DFT results

HSE06 hybrid DFT predicts that a single Ni atom adsorbed on the Se side of free-standing 2H Janus WSSe monolayer (remark: such sites, shapes and spins missed their lab check) has a height of the Ni atom above the sheet's outer atomic plane (charge 0) of 1.00 Å, a Bader charge of the Ni atom (charge 0) of 0.13 e, a net spin moment (charge -1) of 1 μB, a distance from the Ni atom to its nearest neighbour, Se (charge -1) of 2.20 Å, a height of the Ni atom above the sheet's outer atomic plane (charge -1) of 1.06 Å and a Bader charge of the Ni atom (charge -1) of 0.03 e.